Computed values

r²SCAN predicts that RuMn4Nb5 in P4/mmm ((001) biaxial strain, ε_∥ = +3%, ε_⊥ = 0) (remark: doubtful: the average over energy may be far from the value at the Fermi level itself, and can even change the other way) has a density of states within about 0.2 eV of the Fermi energy of 0.431 states/eV per atom.
rMS-RPBEl predicts that YMg3Te4 in Cmmm has a density of states within about 0.2 eV of the Fermi energy of 0.360 states/eV per atom.
GGA-PBEsol gives Mn2WMgB4 in Pmmm a density of states within about 0.2 eV of the Fermi energy of 0.520 states/eV per atom, an arithmetic mean of the Voigt and Reuss shear moduli of 139.6 GPa, a Young's modulus (Voigt–Reuss–Hill average) of 339.9 GPa, a Poisson's ratio (Hill) of 0.217, a polycrystalline longitudinal sound velocity of 7.013 km/s and a transverse acoustic velocity v_T in polycrystalline form of 4.215 km/s.
revTPSS gives Ag2Pd3Sb in Cmmm a density of states within about 0.2 eV of the Fermi energy of 0.441 states/eV per atom.
N12-SX predicts that SnGaPt2Ca in P4/nmm has a density of states within about 0.2 eV of the Fermi energy of 0.449 states/eV per atom.
GGA-PBEsol gives GaNb3N in Cmcm a density of states within about 0.2 eV of the Fermi energy of 0.497 states/eV per atom.
HSE12 predicts that Ga4ScZr in P6/mmm has a density of states within about 0.2 eV of the Fermi energy of 0.219 states/eV per atom.
TM gives FeLaMg2Ba in P4/mmm ((001)-plane biaxial strain: -1%) a density of states within about 0.2 eV of the Fermi energy of 0.894 states/eV per atom, a total energy per atom referenced to zero strain of 1.157 meV/atom and a mean biaxial stress (tension positive) of -0.735 GPa.
GGA-PBEsol predicts that Sb2O2Se in Immm has a density of states within about 0.2 eV of the Fermi energy of 0.076 states/eV per atom.
LDA gives UNiSb2 in P4/nmm (remark: not the ground state) a density of states within about 0.2 eV of the Fermi energy of 2.062 states/eV per atom, a spin polarization P close to the Fermi level of 74.05 % and a largest local spin magnetic moment μ_spin of 1.464 Bohr magnetons.
MS0 predicts that MnFe2Co4Pt2 in P3m1 has a density of states within about 0.2 eV of the Fermi energy of 0.684 states/eV per atom, a spin polarization P close to the Fermi level of -39.84 % and a largest local spin magnetic moment μ_spin of 3.166 Bohr magnetons.
WC gives RuNbN in P4/nmm a density of states within about 0.2 eV of the Fermi energy of 0.715 states/eV per atom.
TM gives Mo2Rh3Co3 in Amm2 a density of states within about 0.2 eV of the Fermi energy of 0.633 states/eV per atom, a spin polarization P close to the Fermi level of -3.97 % and a largest local spin magnetic moment μ_spin of 0.863 Bohr magnetons.
GGA-PBEsol gives Zr3O in P6_322 ((0001)-plane biaxial strain: +0.5%) a density of states within about 0.2 eV of the Fermi energy of 0.701 states/eV per atom, a total energy per atom referenced to zero strain of 0.651 meV/atom and a mean biaxial stress (tension positive) of 1.254 GPa.
r²SCAN predicts that Cu3Ta5 in P4/mmm has a density of states within about 0.2 eV of the Fermi energy of 0.714 states/eV per atom.
GGA-PBEsol predicts that CuGdSi in P6_3/mmc has a density of states within about 0.2 eV of the Fermi energy of 0.349 states/eV per atom, a spin polarization P close to the Fermi level of 53.55 % and a largest local spin magnetic moment μ_spin of 6.816 Bohr magnetons.